Relaxed structures from a DFT study of these cases:
- the reaction In(acnac)* + F* + Hacnac(g) → In(acnac)2* + HF(g) (acnac = 4-iminopent-2-en-2-olate) at a top In atom (originally bonded to 6 F) on InF3(01-12)
- the reaction In(acnac)2* + F* → In vacancy + InF(acnac)2(g) (acnac = 4-iminopent-2-en-2-olate) at a top In atom (originally bonded to 6 F) on InF3(01-12)
- the reaction In* + 3 F* → In vacancy + InF3(g) at a top In atom (originally bonded to 6 F) on InF3(01-12)
- the reaction In* + 3 F* + 2 Hacnac(g) → In vacancy + InF(acnac)2(g) + 2 HF(g) (acnac = 4-iminopent-2-en-2-olate) at a top In atom (originally bonded to 6 F) on InF3(01-12)
- the vacancy left by removing a top In atom (originally bonded to 6 F) and 3 F on InF3(01-12)
- the etch reaction InF3(s) + 2 Hacnac(g) → InF(acnac)2(g) + 2 HF(g) (acnac = 4-iminopent-2-en-2-olate) of bulk InF3 (R-3c)
- a top In atom (originally bonded to 6 F) carrying 1 acnac (the surface has 1 F fewer; acnac = 4-iminopent-2-en-2-olate) on InF3(01-12)
- a top In atom (originally bonded to 6 F) carrying 2 acnac (the surface has 2 F fewer; acnac = 4-iminopent-2-en-2-olate) on InF3(01-12)

They can include metastable forms and reference structures, such as a clean host or a free molecule. Learned potentials proposed many of the starting structures, and made any amorphous part.

A slab (C10F70H16In24N2O2), relaxed in r2SCAN+rVV10 with the first 24 atoms held:
124
Lattice="11.4597 0 0 5.7299 10.2496 0 0 0 30" pbc="T T F"
F 4.925 1.24 6.003
F 10.655 1.24 6.003
F 7.801 6.435 6
F 13.531 6.436 6
F 10.554 8.828 6.565
F 16.284 8.828 6.565
F 7.689 9.105 6.56
F 13.419 9.105 6.56
F 5.389 3.709 6.727
F 11.118 3.709 6.727
F 2.524 3.971 6.723
F 8.254 3.971 6.723
In 0.406 0.037 7.272
In 6.136 0.037 7.272
F 1.966 1.437 7.312
F 7.696 1.437 7.312
In 3.796 2.465 7.317
In 9.526 2.465 7.317
In 6.662 5.218 7.319
In 12.392 5.218 7.319
F 4.825 6.239 7.313
F 10.555 6.239 7.314
In 9 7.645 7.278
In 14.73 7.645 7.277
F 4.71 0.969 8.472
F 10.495 1.031 8.492
F 7.575 6.7 8.471
F 13.284 6.719 8.463
F 9.606 8.367 9.139
F 15.351 8.383 9.119
F 12.49 9.545 9.104
F 6.775 9.592 9.137
F 3.747 3.321 9.216
F 9.428 3.371 9.184
F 6.596 4.315 9.194
F 12.35 4.286 9.174
F 8.719 0.895 10.506
F 5.822 6.763 10.516
F 11.571 6.772 10.532
F 2.994 0.895 10.629
F 14.527 5.891 10.583
F 5.948 1.778 10.664
F 8.779 5.957 10.691
F 11.671 1.761 10.769
In 6.941 0.005 11.056
In 4.101 2.562 11.147
In 9.79 2.576 11.078
In 6.931 5.115 11.096
In 12.672 5.097 11.072
In 15.499 7.648 11.079
In 9.815 7.691 11.117
In 6.941 10.239 11.125
F 10.806 4.315 11.541
F 13.652 8.483 11.479
F 10.845 9.441 11.547
F 7.989 8.529 11.629
F 16.605 9.33 11.558
F 2.32 3.45 11.671
F 8.012 3.452 11.689
F 5.153 4.241 11.714
F 7.177 0.726 12.989
F 9.884 1.756 12.994
F 7.136 5.911 13.004
F 12.993 5.882 12.971
F 4.309 6.799 12.965
F 1.467 0.549 13.132
F 4.286 1.799 13.117
F 10.189 7.186 13.083
F 12.015 3.388 13.641
F 14.981 9.221 13.695
F 6.338 3.471 14.312
F 9.387 9.605 14.317
F 9.206 4.211 14.456
F 12.295 8.55 14.544
F 3.241 3.872 14.645
In 10.457 2.627 14.789
In 12.925 4.88 14.789
F 6.098 8.58 14.802
In 13.521 10.202 14.805
In 7.381 5.179 14.916
In 15.702 7.622 14.855
In 4.693 2.364 15.048
In 10.341 7.886 15.057
In 7.502 10.112 15.062
F 8.508 6.889 15.227
F 11.323 6.026 15.329
F 11.44 0.898 15.38
F 6.02 0.77 15.536
F 5.503 6.09 15.482
F 8.807 1.592 15.579
F 14.169 6.374 15.576
O 2.866 1.525 16.117
F 11.795 3.588 16.134
F 14.666 8.965 16.167
O 8.35 9.049 16.665
F 7.552 4.646 16.842
N 5.203 3.267 16.88
H 6.124 3.721 16.939
H 11.976 8.043 17.133
N 10.966 8.148 17.094
H 12.01 1.012 17.292
C 2.492 1.981 17.303
H 6.275 7.159 17.305
C 8.022 8.279 17.641
H 5.95 8.866 17.643
C 4.408 3.542 17.865
C 6.575 8.015 17.918
C 1.327 1.326 17.982
C 3.123 2.966 18.029
C 10.388 7.719 18.197
C 8.997 7.689 18.429
H 1.697 0.451 18.523
H 12.343 2.006 18.705
H 5.908 4.789 18.761
H 2.616 3.24 18.944
C 4.874 4.494 18.93
H 4.242 5.386 18.907
H 6.405 7.753 18.962
H 11.318 6.072 19.157
H 12.282 7.552 19.206
H 8.664 7.14 19.299
C 11.268 7.158 19.279
H 4.769 4.047 19.92
H 10.869 7.366 20.271

A slab (C10F70H16In24N2O2), relaxed in r2SCAN+rVV10 with the first 24 atoms held:
124
Lattice="11.4597 0 0 5.7299 10.2496 0 0 0 30" pbc="T T F"
F 4.925 1.24 6.003
F 10.655 1.24 6.003
F 7.801 6.435 6
F 13.531 6.436 6
F 10.554 8.828 6.565
F 16.284 8.828 6.565
F 7.689 9.105 6.56
F 13.419 9.105 6.56
F 5.389 3.709 6.727
F 11.118 3.709 6.727
F 2.524 3.971 6.723
F 8.254 3.971 6.723
In 0.406 0.037 7.272
In 6.136 0.037 7.272
F 1.966 1.437 7.312
F 7.696 1.437 7.312
In 3.796 2.465 7.317
In 9.526 2.465 7.317
In 6.662 5.218 7.319
In 12.392 5.218 7.319
F 4.825 6.239 7.313
F 10.555 6.239 7.314
In 9 7.645 7.278
In 14.73 7.645 7.277
F 4.71 0.968 8.472
F 10.493 1.029 8.491
F 7.574 6.701 8.471
F 13.284 6.717 8.463
F 9.605 8.372 9.136
F 15.351 8.382 9.119
F 12.491 9.544 9.103
F 6.777 9.599 9.14
F 3.744 3.315 9.22
F 9.431 3.37 9.186
F 6.597 4.313 9.194
F 12.349 4.28 9.17
F 8.719 0.899 10.502
F 5.824 6.762 10.517
F 11.568 6.772 10.523
F 2.995 0.894 10.649
F 14.53 5.89 10.578
F 5.945 1.779 10.668
F 8.781 5.957 10.686
F 11.675 1.763 10.767
In 6.943 0.005 11.053
In 9.793 2.575 11.082
In 6.935 5.114 11.094
In 12.671 5.099 11.061
In 15.499 7.646 11.079
In 9.814 7.695 11.112
In 6.937 10.24 11.133
In 4.101 2.564 11.156
F 10.81 4.314 11.544
F 13.655 8.485 11.481
F 10.847 9.443 11.544
F 7.986 8.529 11.627
F 16.599 9.332 11.552
F 2.32 3.457 11.675
F 8.016 3.452 11.693
F 5.156 4.243 11.714
F 7.191 0.739 12.979
F 9.901 1.746 12.996
F 7.138 5.905 13.002
F 12.996 5.885 12.958
F 4.31 6.802 12.968
F 4.268 1.816 13.135
F 10.183 7.188 13.073
F 1.425 0.531 13.152
F 12.021 3.375 13.645
F 14.998 9.227 13.702
F 6.319 3.471 14.33
F 9.368 9.606 14.301
F 9.2 4.183 14.464
F 12.292 8.552 14.485
F 3.228 3.869 14.702
In 10.467 2.61 14.796
In 12.912 4.889 14.776
In 13.515 10.196 14.793
In 7.382 5.172 14.914
In 15.694 7.617 14.862
F 6.081 8.591 14.857
In 10.342 7.9 15.044
In 4.68 2.362 15.072
In 7.5 10.108 15.083
F 8.52 6.875 15.212
F 11.309 6.035 15.304
F 6.007 0.753 15.517
F 11.478 0.93 15.471
F 5.499 6.08 15.469
F 8.812 1.576 15.574
F 14.151 6.381 15.567
O 2.87 1.497 16.144
F 11.783 3.627 16.133
F 14.634 8.954 16.166
O 8.384 9.004 16.661
F 7.54 4.65 16.846
N 5.246 3.188 16.928
H 6.15 3.676 16.961
H 12.042 8.1 17.069
N 11.029 8.188 17.054
C 2.564 1.826 17.392
H 6.417 6.974 17.38
H 1.037 0.314 17.622
C 8.095 8.22 17.638
H 5.983 8.672 17.608
H 11.923 1.973 17.667
C 6.665 7.886 17.933
C 1.277 1.313 17.967
C 4.564 3.256 18.026
C 3.305 2.631 18.222
C 10.482 7.729 18.163
C 9.098 7.657 18.414
H 6.099 4.454 18.931
H 11.67 6.153 18.949
H 6.512 7.683 18.993
H 1.333 1.292 19.053
H 2.872 2.783 19.202
C 5.13 4.027 19.185
C 11.407 7.181 19.215
H 8.791 7.093 19.284
H 12.33 7.761 19.254
H 4.442 4.83 19.46
H 5.232 3.377 20.056
H 10.946 7.173 20.201

A slab (C10F70H16In24N2O2), relaxed in r2SCAN+rVV10 with the first 24 atoms held:
124
Lattice="11.4597 0 0 5.7299 10.2496 0 0 0 30" pbc="T T F"
F 4.925 1.24 6.003
F 10.655 1.24 6.003
F 7.801 6.435 6
F 13.531 6.436 6
F 10.554 8.828 6.565
F 16.284 8.828 6.565
F 7.689 9.105 6.56
F 13.419 9.105 6.56
F 5.389 3.709 6.727
F 11.118 3.709 6.727
F 2.524 3.971 6.723
F 8.254 3.971 6.723
In 0.406 0.037 7.272
In 6.136 0.037 7.272
F 1.966 1.437 7.312
F 7.696 1.437 7.312
In 3.796 2.465 7.317
In 9.526 2.465 7.317
In 6.662 5.218 7.319
In 12.392 5.218 7.319
F 4.825 6.239 7.313
F 10.555 6.239 7.314
In 9 7.645 7.278
In 14.73 7.645 7.277
F 4.711 0.97 8.472
F 10.494 1.037 8.494
F 7.575 6.705 8.47
F 13.285 6.721 8.459
F 9.607 8.398 9.121
F 15.363 8.388 9.106
F 12.471 9.535 9.104
F 3.736 3.299 9.228
F 9.417 3.364 9.186
F 6.596 4.304 9.189
F 12.356 4.277 9.172
F 6.777 9.637 9.167
F 8.713 0.871 10.514
F 5.824 6.741 10.502
F 11.551 6.735 10.472
F 14.515 5.867 10.568
F 3.004 0.862 10.672
F 5.93 1.743 10.685
F 8.768 5.931 10.666
F 11.675 1.744 10.806
In 9.788 2.553 11.07
In 6.924 5.091 11.099
In 12.661 5.086 11.077
In 15.496 7.627 11.051
In 9.807 7.665 11.061
In 12.666 10.226 11.059
In 4.088 2.545 11.163
In 6.943 10.224 11.201
F 13.622 8.426 11.404
F 10.794 4.299 11.526
F 16.584 9.318 11.536
F 8.003 8.498 11.635
F 10.861 9.375 11.594
F 8.01 3.428 11.688
F 2.321 3.457 11.7
F 5.148 4.219 11.71
F 4.299 6.708 12.904
F 7.172 0.697 12.991
F 9.882 1.768 13.007
F 7.144 5.873 13.005
F 12.949 5.919 12.975
F 10.252 7.058 12.997
F 1.531 0.582 13.185
F 4.294 1.827 13.153
F 12.015 3.486 13.646
F 14.87 9.14 13.587
F 6.115 8.612 14.244
F 9.338 9.582 14.238
F 6.297 3.526 14.362
F 9.258 4.268 14.492
In 4.347 7.643 14.735
F 12.312 8.563 14.673
In 10.493 2.651 14.784
F 3.209 3.851 14.808
In 12.938 4.954 14.814
In 13.583 10.216 14.804
In 7.402 5.203 14.942
In 10.362 7.877 14.887
In 4.688 2.34 15.095
F 8.474 6.978 15.141
In 7.505 9.99 15.123
F 11.454 0.916 15.341
F 6.067 0.762 15.516
F 11.383 6.17 15.497
F 14.237 6.447 15.478
F 8.822 1.631 15.572
F 5.607 6.222 15.557
F 11.802 3.672 16.131
F 14.916 9.055 16.087
O 2.904 1.426 16.207
O 9.671 8.74 16.698
F 7.627 4.628 16.849
H 5.706 9.2 16.799
N 5.332 3.12 16.941
N 6.706 9.021 16.861
H 6.269 3.537 16.978
H 11.952 1.289 17.273
C 2.556 1.929 17.385
H 10.878 6.424 17.794
C 9.487 8.026 17.76
C 6.978 8.231 17.875
C 1.255 1.51 18.007
C 4.627 3.268 18.016
H 5.529 6.717 18.113
C 3.306 2.78 18.166
H 11.567 7.984 18.239
C 10.688 7.348 18.349
C 8.248 7.833 18.342
H 4.928 8.32 18.55
H 1.422 0.618 18.615
C 5.794 7.658 18.605
H 12.356 2.305 18.657
H 6.201 4.404 18.936
H 2.829 3.056 19.097
C 5.236 3.971 19.196
H 8.236 7.207 19.224
H 10.539 7.09 19.396
H 4.565 4.753 19.556
H 6.024 7.443 19.648
H 5.369 3.26 20.016

A slab (C10F70H16In24N2O2), relaxed in r2SCAN+rVV10 with the first 24 atoms held:
124
Lattice="11.4597 0 0 5.7299 10.2496 0 0 0 30" pbc="T T F"
F 4.925 1.24 6.003
F 10.655 1.24 6.003
F 7.801 6.435 6
F 13.531 6.436 6
F 10.554 8.828 6.565
F 16.284 8.828 6.565
F 7.689 9.105 6.56
F 13.419 9.105 6.56
F 5.389 3.709 6.727
F 11.118 3.709 6.727
F 2.524 3.971 6.723
F 8.254 3.971 6.723
In 0.406 0.037 7.272
In 6.136 0.037 7.272
F 1.966 1.437 7.312
F 7.696 1.437 7.312
In 3.796 2.465 7.317
In 9.526 2.465 7.317
In 6.662 5.218 7.319
In 12.392 5.218 7.319
F 4.825 6.239 7.313
F 10.555 6.239 7.314
In 9 7.645 7.278
In 14.73 7.645 7.277
F 4.71 0.969 8.472
F 10.492 1.035 8.494
F 7.574 6.706 8.47
F 13.286 6.721 8.46
F 9.608 8.397 9.121
F 15.364 8.388 9.105
F 12.47 9.534 9.104
F 3.734 3.297 9.229
F 9.416 3.361 9.187
F 6.596 4.306 9.191
F 12.357 4.277 9.172
F 6.778 9.638 9.166
F 8.713 0.868 10.514
F 5.825 6.738 10.504
F 11.55 6.732 10.469
F 14.514 5.865 10.567
F 3.007 0.859 10.677
F 5.928 1.739 10.686
F 8.768 5.927 10.663
F 11.675 1.743 10.803
In 15.496 7.625 11.048
In 9.787 2.55 11.072
In 6.926 5.089 11.102
In 12.66 5.085 11.077
In 9.806 7.662 11.06
In 12.665 10.223 11.059
In 4.087 2.544 11.165
In 6.943 10.223 11.2
F 13.621 8.422 11.4
F 10.794 4.297 11.524
F 16.584 9.316 11.534
F 8 8.493 11.628
F 10.865 9.367 11.6
F 8.009 3.425 11.691
F 2.32 3.457 11.702
F 5.15 4.217 11.713
F 4.298 6.703 12.9
F 7.176 0.7 12.988
F 9.882 1.766 13.01
F 7.155 5.869 13.012
F 12.945 5.917 12.977
F 10.248 7.039 12.994
F 1.52 0.586 13.183
F 4.291 1.83 13.158
F 12.009 3.488 13.647
F 14.87 9.14 13.581
F 6.113 8.608 14.247
F 9.322 9.558 14.185
F 6.299 3.529 14.372
F 9.258 4.258 14.518
F 12.315 8.561 14.65
In 4.341 7.639 14.729
In 10.499 2.64 14.79
F 3.204 3.854 14.816
In 12.93 4.955 14.817
In 13.583 10.215 14.8
In 10.364 7.88 14.873
In 7.405 5.206 14.953
In 4.686 2.347 15.098
In 7.514 9.983 15.115
F 8.484 6.976 15.158
F 11.457 0.903 15.346
F 6.066 0.763 15.506
F 11.382 6.178 15.513
F 14.23 6.449 15.476
F 8.826 1.622 15.577
F 5.603 6.221 15.551
F 11.81 3.663 16.133
F 14.915 9.049 16.082
O 2.901 1.419 16.196
O 9.697 8.816 16.655
H 5.733 9.12 16.787
F 7.6 4.648 16.868
N 6.74 8.991 16.855
N 5.33 3.108 16.951
H 6.263 3.534 16.989
H 11.963 1.214 17.273
C 2.56 1.894 17.387
H 11.225 6.828 17.762
C 9.561 8.151 17.759
C 7.047 8.218 17.869
C 1.253 1.48 18.004
C 4.636 3.217 18.038
C 3.319 2.719 18.188
H 5.759 6.581 18.162
C 8.339 7.898 18.346
C 10.817 7.628 18.387
H 11.563 8.424 18.421
H 4.972 8.136 18.466
H 12.331 2.298 18.612
C 5.899 7.575 18.597
H 1.427 0.622 18.658
H 6.224 4.313 18.983
H 2.848 2.971 19.128
C 5.251 3.891 19.232
H 8.36 7.303 19.249
H 10.646 7.234 19.387
H 4.592 4.68 19.599
H 6.108 7.454 19.659
H 5.368 3.167 20.041

A molecule (C10FH16InN2O2), relaxed in r2SCAN+rVV10:
32
C10FH16InN2O2
In -0.504 0.52 0.537
F -1.592 1.657 1.719
O -0.621 1.608 -1.324
C 0.233 2.435 -1.793
C -0.236 3.219 -2.986
C 1.523 2.646 -1.306
C 2.143 1.984 -0.23
C 3.587 2.312 0.031
N 1.555 1.083 0.529
H -0.534 2.526 -3.775
H -1.127 3.786 -2.708
H 0.522 3.899 -3.368
H 2.124 3.379 -1.825
H 3.766 3.382 -0.067
H 3.898 1.989 1.024
H 4.215 1.808 -0.707
H 2.151 0.703 1.253
O 0.082 -1.051 1.905
C -0.466 -2.195 2.05
C 0.001 -2.974 3.247
C -1.421 -2.76 1.203
C -1.946 -2.2 0.026
C -2.885 -3.042 -0.793
N -1.642 -1 -0.43
H -0.209 -2.396 4.149
H -0.47 -3.951 3.325
H 1.085 -3.095 3.194
H -1.779 -3.746 1.465
H -3.297 -3.866 -0.216
H -3.705 -2.437 -1.184
H -2.346 -3.462 -1.646
H -2.106 -0.761 -1.297

A molecule (C10FH16InN2O2), relaxed in r2SCAN+rVV10:
32
C10FH16InN2O2
In -0.82 -0.324 0.604
F -2.356 -1.022 1.631
O -1.874 1.361 -0.189
C -2.273 1.551 -1.381
C -3.115 2.78 -1.577
C -1.991 0.738 -2.487
C -1.214 -0.427 -2.501
C -1.027 -1.135 -3.815
N -0.639 -0.961 -1.435
H -3.418 2.924 -2.611
H -4.001 2.704 -0.944
H -2.555 3.651 -1.234
H -2.405 1.052 -3.434
H -1.382 -0.54 -4.653
H 0.028 -1.371 -3.973
H -1.578 -2.078 -3.805
H -0.104 -1.793 -1.65
O 0.571 1.097 1.324
C 1.692 0.904 1.918
C 2.418 2.167 2.283
C 2.257 -0.324 2.242
C 1.696 -1.6 2.033
C 2.432 -2.77 2.628
N 0.571 -1.815 1.389
H 2.599 2.75 1.378
H 1.775 2.773 2.924
H 3.361 1.978 2.789
H 3.208 -0.298 2.757
H 2.252 -2.802 3.705
H 2.101 -3.714 2.196
H 3.507 -2.669 2.482
H 0.287 -2.787 1.406
